| Crystal | Symmetry | Case | Theory | Remark | Result |
|---|---|---|---|---|---|
| cubic Al | Fm3̄m | substitutional Sn atom | RPBE + defect scattering theory | - | residual resistivity per atomic percent in the dilute limit 0.398 μΩ cm per at.% |
| the reaction SiF* + H* → HF* + Si* on Si-terminated C54-TiSi2(111) | - | - | harmonic transition-state theory on RPBE//rev-vdW-DF2 | the surface itself rearranges; a lower path, on which other bonds change too, may exist | log10 of the reverse rate constant in s⁻¹ at 300 °C, per site at unit coverages 7.3 |